Simulation summary

| crystal | system | theory | remark | shortest bond length In-Cl [Å] | longest bond length In-Cl [Å] | shortest bond length In-Ir (to the surface) [Å] | longest bond length In-Ir (to the surface) [Å] | height above the adsorbate-free surface's top heavy atom [Å] |
|---|---|---|---|---|---|---|---|---|
| 0.25 ML O(fcc)/Ir(111)-(2×2) | In atom (bonded to 3 Cl, and to 3 Ir of the surface) of intact adsorbed InCl3, coverage 0.98 per nm² | r2SCAN+rVV10 | partly dissociated, with a bond stretched by over 18% | 2.30 | 2.78 | 2.66 | 2.89 | 1.1 |